First-principles data

Within PBE, Pd3Li3Al2 [Pmm2, No. 25] is found to have a density of states within about 0.4 eV of the Fermi level of 0.404 states/eV per atom.
As substituting for Se (site 6 of 6) in HfZrSnSe6 [P3m1] (1 in 24) was studied in PBE (remark: doubtful: it includes the strain energy of another functional's geometry), where its substitution energy equals 2.08 eV.
The (100) face of IrNiGe2 [Pmn21, No. 31] (7.2 Å thin film) was studied in PW91, where its density of states within about 0.4 eV of the Fermi level equals 0.564 states/eV per atom.
A sheet of InSe [R3m] (1 layer) was studied in optB88-vdW, where its ionization potential equals 6.21 eV.
Within PBEsol, the Al_Fe defect (site 2 of 2) in Fe2S3O12 [R-3, No. 148] (site fraction 1/4) is found to have a lattice constant a of 8.203 Å, a lattice constant c of 22.17 Å, a mean distance from the doped site to its 6 nearest neighbours of 1.890 Å and a change in volume per atom of -2.809 %.
Sc3AlInN5 [Cm] was studied in TPSS (remark: doubtful: it includes the strain energy of another functional's geometry), where its energy of mixing from Sc3In2N5 and Sc3Al2N5 in the C2/m structure equals 21.16 meV/atom.
Within vdW-DF-C09, the Sr_Li defect in lithium zinc antimonide [Pmmn, No. 59] ((100)-oriented, in-plane biaxial strain of +0.5%, 1 of 8 sites doped) is found to have a density of states within about 0.4 eV of the Fermi level of 0.118 states/eV per atom.
Within PBEsol, the Cr_W defect in WMo2 [P-3m1, No. 164] (16.7% Cr substitution) is found to have a density of states within about 0.4 eV of the Fermi level of 0.607 states/eV per atom.